DFT results

ωB97M-V//r2SCAN+rVV10 gives the reaction benzaldehyde → benzaldehyde* (bound by its C and its O) on OH-terminated amorphous Al2O3 (7.2 OH nm⁻²) (1.11 nm² supercell) (remark: r2SCAN+rVV10 missed its lab check on barriers; one patch of a glass that a learned potential made; the slab has a lower form) an activation barrier (from the adsorbed state) of 0.98 eV and a transition-state energy (relative to the separated reactants) of -0.25 eV.
r2SCAN+rVV10 predicts that the etch step F2(g) → F (on a further Si) + F (on its neighbour Si), with the surface's Si-Si and Ge-Si parted (the first reaction of F2 near the Ge-Si back bond of (*Si)2(*SiH)GeH) on Si0.5Ge0.5(100)-(2×1), with one H on each dimer atom (at a site where one Si atom starts bonded to Si at 2.36, Si at 2.36, Si at 2.39, Ge at 2.41 Å, 1.22 nm² cell) (remark: this method missed its lab check on barriers; another bond may react more easily; no saddle was found; one random arrangement of the alloy) has an activation barrier (from the start of the path) of 0.00 eV.
HSE06-D3(BJ)//r2SCAN+rVV10 gives the reaction OH* + BuSH → SBu* + H2O (BuSH = butanethiol) on hydroxylated rutile SnO2(110), with 4.7 terminal OH and 4.7 bridging OH per nm² (1.29 nm² cell) (remark: r2SCAN+rVV10 missed its lab check on barriers; sensitive to the slab's thickness) an activation barrier (from the adsorbed state) of 1.25 eV and a transition-state energy (relative to the separated reactants) of 0.53 eV.
ωB97M-V//r2SCAN+rVV10 predicts that the reaction H2(g) + Cl* → H* + HCl(g) (exchange with a surface group; the two bonds swap partners) at a surface Si atom on otherwise H-covered 4H-SiC(11-20) (a neighbouring C bears H, 1.07 nm² cell) (remark: not checked against measurements) has an activation barrier (from the adsorbed state) of 2.43 eV, a transition-state energy (relative to the separated reactants) of 2.36 eV and a reverse barrier (from the adsorbed products) of 1.54 eV.
rev-vdW-DF2//r2SCAN+rVV10 gives the reaction BH3(g) → BH2* + H* (dissociative adsorption) at the two atoms of one dimer (bare Si and bare Si) on clean Si(001)-(2×1) with one As substituted at the closest like top-layer site that is not bonded to the reaction site (2.36 nm² surface cell) (remark: r2SCAN+rVV10 missed its lab check on barriers) an activation barrier (from the adsorbed state) of 0.06 eV, a transition-state energy (relative to the separated reactants) of -1.93 eV and a reverse barrier of 0.05 eV.
r2SCAN+rVV10 predicts that the etch step (*O)2Si(OH)2 + HCOOH(g) → (*O)Si(OCHO)(OH)2 + *OH (HCOOH breaking the Si-O back bond; once the site has reacted with 1 H2O) on OH-terminated SiO2(101) (α-cristobalite, single silanols, 4.9 OH nm⁻²) (1.63 nm² surface cell) (remark: this method missed its lab check on barriers) has an activation barrier (from the adsorbed state) of 1.38 eV, a transition-state energy (relative to the separated reactants) of 0.49 eV and a reverse barrier of 0.51 eV.
RPBE//r2SCAN+rVV10 predicts that the etch step (*O)2(*SiH)SiH + HCl(g) → (*O)(*SiH)SiHCl + *OH (HCl breaking the Si-O back bond; O inserted in two of its back bonds) on Si(100)-(2×1), with one H on each dimer atom (1.18 nm² cell) (remark: r2SCAN+rVV10 missed its lab check on barriers) has an activation barrier (from the adsorbed state) of 0.74 eV, a transition-state energy (relative to the separated reactants) of 0.81 eV, a reverse barrier of 0.62 eV and an overall barrier (largest rise from any state to a later one) of 0.81 eV.
r2SCAN+rVV10 predicts that the etch step *CuI + *I → CuI2(g) (the Cu is an adatom, and takes I from the terrace) on Cu(100) with 1.0×10¹⁴ I/cm² on its terrace (1.01 nm² surface cell) (remark: not checked against measurements; a higher saddle may lie on the way) has an activation barrier of 0.16 eV and a reverse barrier (from the adsorbed products) of 0.10 eV.
r2SCAN+rVV10 gives the reaction O-H* + HfCpCl3 → O-Hf(C5H5)Cl2* + HCl (HfCpCl3 = trichloro(cyclopentadienyl)hafnium) on β-Si3N4(0001) with 6.0 OH and 6.0 NH per nm² (1.50 nm² cell) (remark: this method missed its lab check on barriers; includes a surface proton's move; the slab has a lower form) an activation barrier (from the adsorbed state) of 1.10 eV.
r2SCAN+rVV10 predicts that the reaction Si-N + NH3 → Si-NH2 + H-N of one molecule with one Si-N bond in Hf2Si2O5N2 (amorphous) (for a single 1.78 Å bond selected for its low transition-state energy, attacked Si coordinated by 2 O and 2 N, leaving N by 1 Si and 3 Hf at 98°, 112° and 136° to that bond) (remark: barely checked against measurements; a learned potential made the glass; other bonds change too; probably about 0.2 eV too low, to judge by coupled cluster on molecules; the search is unsure in glasses with a metal; the highest of 2 saddles; includes the molecule's move from another atom, where it may react more easily; a higher saddle may lie on the way) has an activation barrier (from the molecule's lowest state beside the bond) of 0.41 eV.
r2SCAN+rVV10 gives the reaction hexyne → C6H10* (in which its C bonds to the surface's O; hexyne = 3-hexyne) on hydroxylated monoclinic ZrO2 (-111) surface with a bridging OH density of 4.5 nm⁻² (1.33 nm² supercell) (remark: this method missed its lab check on barriers) an activation barrier (from the adsorbed state) of 1.30 eV and a transition-state energy (relative to the separated reactants) of 0.49 eV.
ωB97M-V//r2SCAN+rVV10 predicts that the reaction Hf(NMe2)4 → Hf(NMe2)3* + NMe2* (dissociative adsorption) on uncovered AlN(10-10) surface (0.93 nm² surface cell) (remark: r2SCAN+rVV10 missed its lab check on barriers; a barrierless path may exist; a higher saddle may lie on the way; a lower path may exist; crowded by its periodic images; the saddle covers only a later part of the step) has an activation barrier (from the start of the path) of 0.32 eV, a transition-state energy (relative to the separated reactants) of -5.52 eV and a reverse barrier of 0.18 eV.